LC-ωPBE-D3(BJ)/SMD//B3LYP-D4 run on aqueous Si-O scission with H₃PO₄ as the etching species (Si(OSiH₃)₂Cl-OSiH₃ cluster for SiO₂), 3 further explicit waters, etchant at 1 mol/L, associative path (remark: this method missed its lab check) finished: Gibbs energy of the intermediate relative to the separated reactants (adduct, 25 °C) = 39.0 kJ/mol